DFT results

Compound  Symmetry  Functional  ΔH$_{f}$ [eV per atom]
tetragonal LaMgPdSi$_{2}$  I$\bar{4}$m2  r2SCAN  -0.8
orthorhombic Ti$_{2}$Be$_{2}$Ga  Cmmm  r2SCAN  -0.4
orthorhombic Ba$_{3}$Pd$_{2}$Bi$_{7}$  Cmmm  r²SCAN+rVV10  -0.7
rhombohedral Lu$_{2}$Fe$_{3}$Al  R$\bar{3}$m  r2SCAN  -0.2
tetragonal In$_{2}$SnBi  P4mm  r²SCAN+rVV10  0.1
NbNi31  I4/mmm  r2SCAN  0.0
ZrGeTe4  Cmc21  HSE06+D3  -0.6
L11 NiCu  -  r2SCAN  0.0
Sc4CSe3  R-3m  r2SCAN  -1.6
tetragonal In$_{2}$TeSe$_{2}$  I4$_{1}$md  r²SCANh  -0.7
orthorhombic PbZrO$_{4}$  Cmmm  r²SCAN+rVV10  -2.4
Tl16Hg7NbTe16  P1  r²SCAN+rVV10  -0.2